First-principles data

Substitutional Mg on the Si site at the C core of the basal 90° Shockley partial dislocation in SiC [P6_3mc, no. 186] (4H polytype, Burgers vector 1/3⟨1-100⟩, line along ⟨11-20⟩, glide plane (0001), core structure: glide set, with the double-period reconstruction, one defect per 12.3 Å of line) was studied in r²SCAN, where its distance from Mg to its nearest atom (at the core, charge -1) equals 2.12 Å, its Löwdin charge of Mg (at the core, charge -1) equals 1.56 e, its Hirshfeld moment of Mg (at the core, charge -1) equals 0.05 μB, its distance of its best site from the core's centre (charge -1) equals 0.8 Å and its excess Voronoi volume of its best site in the clean core (charge -1) equals 5.9 %.

Mg substituting for Ga at the P core of the Lomer edge dislocation in GaP [F-43m, no. 216] (Burgers vector 1/2⟨110⟩, line along ⟨110⟩, glide plane (001), core structure: 5/7 ring, one defect per 15.4 Å of line) was studied in r²SCAN (remark: the crystal between the cell's cores is strongly sheared), where its distance from Mg to its nearest atom (at the core, charge -1) equals 2.53 Å, its Löwdin charge of Mg (at the core, charge -1) equals 1.42 e, its distance of its best site from the core's centre (charge -1) equals 3.4 Å and its excess Voronoi volume of its best site in the clean core (charge -1) equals 18.0 %.

Mg interstitial at a perfect basal screw dislocation in AlN [P6_3mc, no. 186] (Burgers vector 1/3⟨11-20⟩, line along ⟨11-20⟩, core structure: shuffle set, in the middle of a six-membered ring, one defect per 12.4 Å of line) was studied in r²SCAN, where its distance from Mg to its nearest atom (at the core, charge +1) equals 1.90 Å, its Löwdin charge of Mg (at the core, charge +1) equals 1.68 e, its distance of its best site from the core's centre (charge +1) equals 1.3 Å and its excess Voronoi volume of its best site in the clean core (charge +1) equals 2.0 %.